Calculated properties

We ran r2SCAN+rVV10 on GeSi₂Te₅ in P2₁/c and found that its volume is 31.9 Å³/atom.

We ran r2SCAN+U on MnTi₂₅O₅₂ in I4̄ and found that its density is 3.89 g/cm³ and its energy above competing phases is 5 meV/atom.